Calculated properties

formula, symmetry, case, theory, remark, result
clean Ta(110) surface, -, "C atom (in C2H5Al; bonded to 3 H and Al) of reacted AlMe3 (split into C2H5Al (on Ta), H (on Ta) and CH3 (on Ta)), coverage 0.81 × 10¹⁴ cm⁻²", r²SCAN ΔSCF on r²SCAN+rVV10 geometries, "its lab check passed, but had no case like this; other products may be lower; a charge-transfer final state, so the main line may lie higher", "binding energy of the C 1s photoemission line (zero at the Fermi level, calibrated using one measured line) 283.50 eV"
amorphous In-Ga-Zn oxide (In:Ga:Zn = 2:1:3), -, "Zn atom (bonded to 4 O at 1.90 to 2.01 Å), defect-free, quenched sample 4", r2SCAN, such values missed their lab check; a learned potential made the glass, nuclear quadrupole coupling constant C_Q of ⁶⁷Zn 20.0 MHz; asymmetry parameter of the nuclear quadrupole interaction 0.71
O-transfer channel of the gas-phase Rh(CH₂CHCH₂)(CO)₂ + N₂O reaction leading to RhO(CH₂CHCH₂)(CO)₂ + N₂, -, -, transition-state theory with Eckart tunneling on PW6B95-D3(BJ)//ωB97X-D3(BJ), "the same calculation in ωB97M-V missed its lab check on rates; part of the path wasn't followed, so the barrier may be higher; a far lower saddle may exist", log10 of the high-pressure-limit rate constant (cm³ molecule⁻¹ s⁻¹) at 100 °C -39.3; log10 of the high-pressure-limit rate constant (cm³ molecule⁻¹ s⁻¹) at 200 °C -33.7; log10 of the high-pressure-limit rate constant (cm³ molecule⁻¹ s⁻¹) at 300 °C -30.0; log10 of the high-pressure-limit rate constant (cm³ molecule⁻¹ s⁻¹) at 400 °C -27.4
amorphous InGaZnO4 with 6.9 OH per nm², -, "band of the O-H stretch of OH bonded to Ga and In (one mode per cell) at the reacting site after the step O-H* + O-HfCl3* → (O)2HfCl2* + HCl (earlier: HfCl4 binds at O-H and loses Cl as HCl), 1.2 nm² cell", rev-vdW-DF2, "not checked against measurements; one small patch, and a learned potential made the glass; the product may have lower forms", I_IR per cell (E ⊥ surface) 23 km/mol
the aqueous cleavage of the Al-P bond of AlCl2(H2O)-PH2 (a cluster model of AlP) by OH⁻, -, "3 further explicit waters, etchant at 1 mol/L, hydrolysis", ωB97M-V/SMD//B3LYP-D4, "this method missed its lab check; a lower path may exist; the metal has fewer neighbors than in many solids, so may react far more easily than its film; the metal may hold too few waters; ωB97M-V's barriers on metals are below measured ones", "ΔG‡ at 25 °C (maximum rise in G from the reactants or any prior minimum) 46.1 kJ/mol; log10 k (Eyring, per bond, k in s⁻¹, 25 °C, 1 M etchant) 4.7"
wet-etch step in which aqueous F⁻ breaks the Si-Cl bond of Si(SiH₃)₃-Cl (a model cluster for silicon previously etched with a halogen), -, "with 6 extra explicit water molecules and 1 M etchant, via an associative route", ωB97M-V/SMD//B3LYP-D4, "this method missed its lab check; no saddle was found, so a constrained structure stands in for it", "relative electronic energy of TS2 (Si-Cl scission, separated reactants as zero) -80.5 kJ/mol"
"silanol-terminated SiO₂ (α-cristobalite, (101) face) with 4.9 single ≡Si–OH sites per nm²", -, "surface O atom (bonded to Si, and to Si of the adsorbate; 0.1 Å above the adsorbate-free surface's top heavy atom) beside the adsorbed product of the step O-SiH(NMe2)2* + H2O2 → O-Si(NMe2)2(OH)* + H2O (earlier: SiH(NMe2)3 binds at O-H and loses NMe2 as HNMe2), coverage 0.61 × 10¹⁴ cm⁻²", r²SCAN on r²SCAN+rVV10 geometries, the product may have lower forms, "O Bader charge (ground state) -1.64 e; final-state Bader charge of O, including the core-hole charge -0.91 e"
product complex of the gas-phase reaction Ru(cyclo[CHCHCHCHN])(EtCp) + Si(NH2)4 → Ru(cyclo[CHCHCHCHN])(NHSi(NH2)3) + EtCpH, -, singlet; second reactant: a molecular model of an amino group; surface modeled: silicon nitride; EtCpH: 1-ethylcyclopentadiene, ωB97X-D3(BJ), -, d(H–C) for the bond formed by the reaction 1.10 angstrom; bond order (Mayer) of the H–C bond formed on going from reactants to products 0.89
"aqueous conversion of [Y(C6H6O7)(H2O)5]⁺ (square antiprismatic, singlet, ligand bound by 1 alcohol OH and 2 carboxyl O, protonated at carboxyl O and coordinated alcohol O) to [Y(C6H6O7)(H2O)6]⁺ (square antiprismatic, singlet, ligand bound by 2 carboxyl O, protonated at alcohol O and carboxyl O)", -, "balanced by liquid water; ligand, in any protonation state: citrate", LC-ωPBE-D3(BJ)/SMD//B3LYP-D4 with no outer waters, not checked against measurements, ΔG°(25 °C) 15.7 kJ/mol
product-side complex on the gas-phase ligand-exchange pathway from AlF₃ + In(CH₃)₃ to Al(CH₃)F₂ + In(CH₃)₂F, -, in the singlet electronic state, PBE0-D3(BJ)//ωB97X-D3(BJ), not checked against measurements, "H_rel (298 K, separated reactants as zero) -174.5 kJ/mol"
Ta at the Σ5 (001) twist grain boundary in fcc Ir, -, 1.35 solute atoms per nm², RPBE, the same calculation in r2SCAN missed its lab check, "minimum segregation energy over all sites, relative to the most stable bulk Ir site (negative if bound) -0.23 eV"
ordered Hf₀.₅Zr₀.₅O₂, "Pc, no. 7", "Ag incorporated on the Hf sublattice, polar orthorhombic phase, Hf and Zr in alternate (001) planes, charge -2, spin 1/2, about C1 symmetry, nucleus: O with 1 Hf at 2.06 Å, 1 Zr at 2.06 Å and 1 Ag at 2.10 Å, 2.1 Å from the atom with the most spin", HSE06, -, net p-electron spin within the atom's projector augmented-wave sphere 0.111 electrons
amorphous InGaO_x (In/Ga = 1/2), -, "O atom (bonded to 2 In and 2 Ga; 3.12 Å from the defect) at an O vacancy holding two H (charge +2; as one H on metal and a hydroxyl; the missing O was bonded to 2 In and 1 Ga; nearest metals Ga at 1.9 Å, In at 2.7 Å, Ga at 3.0 Å, Ga at 3.2 Å and In at 3.4 Å)", r2SCAN, "not checked against measurements; a learned potential made the glass; without the cell's charged background, about 0.2 eV higher per unit of positive charge; with the core hole its sign may differ", "O 1s binding energy shift without final-state effects, relative to the O average in the defect-free film -0.09 eV; ΔE_B(O 1s, initial state) with respect to the same site in the defect-free cell -0.06 eV"
anatase (TiO₂), -, "Ni incorporated on the Ti sublattice, -2 charge state, S = 1, approximate D2d symmetry", r²SCAN on HSE06 geometries, -, total spin population on the Ni atoms 1.67 electrons; total spin population on the O atoms 0.25 electrons; total spin population on the Ti atoms 0.08 electrons
hafnon (HfSiO₄), -, "vacancy-P pair (V_O–P_Si), charge 0, spin 1/2, about Cs symmetry, nucleus: O with 1 Si at 1.63 Å and 2 Hf at 2.13 to 2.26 Å, 5.68 Å from the atom with the most spin", DD-PBE0 on HSE06 geometries, this charge is never the stable one, isotropic hyperfine parameter a for ¹⁷O -19.3 MHz; anisotropic ¹⁷O hyperfine coupling constant b (A∥ = a + 2b) -0.91 MHz; ¹⁷O NQCC -3.03 MHz; Voronoi atomic spin population ρ 0.010 electrons
solid Zr(C7H7)(C5H4Me) (C7H7 has SMILES C1=CC=C[CH-]C=C1), -, "crystal of discrete molecules packed in P21/c, 4 f.u. in the primitive cell", rev-vdW-DF2, "this method missed its lab check on differences between like compounds; melting and decomposition are ignored; this method overstates metal-organics' vapor pressures, on average over tenfold; a very soft mode may overstate the entropy and pressure; this functional's sublimation energies depend on the pseudopotentials", log₁₀[p_vap(50 °C)/Pa] -0.5; log₁₀[p_vap(100 °C)/Pa] 1.7; log₁₀[p_vap(150 °C)/Pa] 3.3
4H-SiC, P63mc, "vanadium (V, which isn't a vacancy) on Si's site next to a vacancy of Si, 4H polytype, charge -1, spin 1, on the hexagonal site of Si and the quasi-cubic site of Si, about Cs symmetry, nucleus: C with 3 Si at 1.83 Å, 3.33 Å from the atom with the most spin, mean of 2 alike", HSE06, -, carbon-13 contact hyperfine coupling 63.0 MHz; axial component b of the carbon-13 hyperfine tensor (A∥ = a + 2b) 21.9 MHz; Voronoi atomic spin population ρ 0.502 electrons; local s-channel spin population (PAW-sphere projection) 0.026 electrons; net p-electron spin within the atom's projector augmented-wave sphere 0.255 electrons
polar Pca2₁ phase of HfO₂ with 12.5 cat.% Al and compensating vacancies on 3.12% of O sites, -, "lattice-matched to the polar phase's (001) plane under +2% biaxial strain, own minimum-energy orientation, cation disorder from a single Hf₂₈Al₄O₆₂ SQS", LDA, not checked against measurements; a more distorted form of the stress-free polar phase is lower; the best-oriented polar phase is strongly distorted, ΔE relative to the polar Pca2_1 film -15.1 meV per formula unit
(0001)-oriented wurtzite-type Al₀.₈₆Sc₀.₁₄N between Co(0001) electrodes at zero bias, -, "8 cation planes thick, ordered alloy with zigzag chains of the rarer cation, hcp Co strained to fit the film, abrupt single-domain model, planes counted from the interface that the polarization points away from", r²SCAN+rVV10, not checked against measurements; an electrode reconstructed, N(E_F) in cation plane 7 0.0053 per eV per cation; N(E_F) in cation plane 8 0.024 per eV per cation
a-InGaZnO (In:Ga:Zn = 1:3:2), -, "O atom (bonded to 2 In and 1 Ga; 3.19 Å from the defect) at an O vacancy with one H 2.1 Å away (charge -1; as H on metal; the missing O was bonded to 1 In, 1 Ga and 1 Zn; the metals nearest to the vacant site are Zn at 1.5 Å, Ga at 1.6 Å, In at 2.4 Å, Ga at 3.1 Å and Zn at 3.3 Å)", LAK on r²SCAN geometries, "such values missed their lab check; a learned potential made the glass; the structure isn't a minimum in HSE06; metals trap two of the electrons, and in HSE06 such forms are almost never as stable as charge +1", ¹⁷O quadrupolar coupling constant C_Q 4.72 MHz
the reaction NH3* + F* → NH2* + HF* on Ru(0001) precovered with 11.8 F per nm², -, 1.02 nm² cell, r²SCAN+rVV10//rev-vdW-DF2, not checked against measurements; an adsorbed state may be short-lived, reaction energy at infinite separation of the adsorbed species 0.28 eV
tetragonal NbP, "I4₁md, no. 109", "free-standing 1.09 nm thick (112) film, non-symmetric slab, 10 layers of atoms, niobium-terminated upper face decorated with ordered oxygen adatoms at an areal density of 3.4 nm⁻²", r2SCAN, this method missed its lab check on elements' work functions, average work function of the top and bottom surfaces 4.62 eV
single-layer SiS with the SnS-type structure, -, uniform polarization reversal at fixed lattice, HSE06 on r²SCAN+rVV10 geometries, not checked against measurements; not at this method's own saddle, polarization switching barrier 980.44 meV per 4-atom cell
wurtzite ZnO, -, "Nb incorporated on the Zn sublattice, ground-state configuration in each charge state", DD-r²SCAN, not checked against measurements, "charge-state +3 relaxation volume, Fermi level pinned to the valence band edge 18.3 Å³; relaxation volume of the defect with charge +3, electron chemical potential at the CBM 25.7 Å³; dE_f/dε_∥ ((001) biaxial strain, tension positive, charge state +3, E_F = E_VBM) -280 meV/%; slope of defect formation energy vs. tensile strain, uniaxial stress along [100], charge +3, Fermi level at the valence band edge -77 meV/%"
TiSi2, Cmcm, "interstitial P, another low site, P takes a site of Si and pushes that atom out, P next to 3 Si and 4 Ti, host Si displaced off the lattice sites, 0.35 Å from the nearest ideal Si site", r2SCAN, "not checked against measurements; the lowest interstitial has a host atom off its site, which may take a high barrier to reach", "energy relative to r2SCAN's most stable site (P next to 2 Si and 6 Ti, host Si displaced off the lattice sites), without zero-point energy 0.12 eV"
neutral complex [Hf(C₆H₈N₃O₂)(OH)₃(H₂O)] in water, -, "capped octahedral, singlet, ligand bound by 1 amine N, 1 carboxyl O and 1 ring N, protonated at ring N; ligand, in any protonation state: L-histidinate", B3LYP-D4/C-PCM with no outer waters, -, highest harmonic frequency 3837 cm^-1
α-Ge, -, "O-N pair (Oᵢ–N_Ge), at the measured lattice, charge 0, spin 1/2, about C1 symmetry, nucleus: Ge with 4 Ge at 2.45 Å, 6.17 Å from the atom with the most spin", r²SCAN on HSE06 geometries, the isotropic part lacks core polarization, isotropic hyperfine coupling A_iso of the ⁷³Ge nucleus -11.0 MHz; ⁷³Ge dipolar hyperfine constant T (A∥ = a_iso + 2T) -1.08 MHz
single Rh dopant replacing a host atom 3.6 Å under the Cu(100) surface, -, -, rev-vdW-DF2, -, h_Rh above the clean-surface top atomic plane -3.55 angstrom; off-centre displacement of the rhodium atom 0.01 angstrom; shortest Rh–Cu distance 2.57 angstrom; q_Bader(Rh) -0.38 e; maximal displacement magnitude among host atoms 0.06 angstrom
tetragonal SrTiO₃, "I4/mcm, no. 140", "F-Al pair (F_O–Al_Ti), charge +1, spin 1/2, on the O site with 4 Sr and 2 Ti at a mean 2.49 Å, about C1 symmetry, nucleus: Al with 5 O at 1.87 to 1.88 Å and 1 F at 2.00 Å, part of the defect, 1.87 Å from the atom with the most spin", PBEsol on HSE06 geometries, some of the distortion may be the host's own, ²⁷Al nuclear quadrupole coupling constant (NQCC) 7.05 MHz; Voronoi atomic spin population ρ -0.007 electrons
an O vacancy with added NH near the interface of amorphous SiO2 on amorphous InGaZnO4, -, 1.3 Å into the amorphous InGaZnO4 from interface 1, TASK, one site in one model; the glass itself may hold the carrier; the passivant doesn't stay bonded at the defect; the defect moves or rebonds away from this site; an unsure charge correction; the same calculation in HSE06 missed its lab check, Fermi level above the amorphous InGaZnO₄ VBM at which charge states +6 and 0 have equal formation energy 0.36 eV
gaseous TeF3, -, name: tellurium trifluoride, binary-encounter-Bethe (BEB) theory on G0W0 levels//ωB97X-D3(BJ), not checked against measurements, "rate coefficient for ionization by electron impact (Maxwell–Boltzmann distribution, k_BT_e = 2 eV) 6.4e-17 m³/s; rate coefficient for ionization by electron impact (Maxwell–Boltzmann distribution, k_BT_e = 3 eV) 7e-16 m³/s; rate coefficient for ionization by electron impact (Maxwell–Boltzmann distribution, k_BT_e = 5 eV) 5.9e-15 m³/s; rate coefficient for ionization by electron impact (Maxwell–Boltzmann distribution, k_BT_e = 10 eV) 3.9e-14 m³/s"
"near-interface Ga dangling bond backed by three N, SiO₂ on the polar faces of Al₀.₂₅Ga₀.₇₅N", -, "0.6 Å into the Al0.25Ga0.75N from interface 1, the metal face, (0001), of Al0.25Ga0.75N against SiO2, total charge 0, reaction: among the atoms of Ga-H + HF, a step that breaks Ga-H and F-H and forms Al-F and H-H", HISS, one path at one site in one model; a more direct path may be much lower; an end point may not be fully relaxed; the path dips below its start; not checked against measurements, activation barrier in the forward direction 0.07 eV